DFT results

Calculations on SrPbGeO5 (C2/c) with DFT (r2SCAN) yield a magnetic moment of 0.00 μB/atom.

Calculations on the (331) PaPt2Al surface (Fm-3m) with DFT (r2SCAN) (remark: perhaps lowered by a distortion) yield a surface energy of 1.07 J/m2.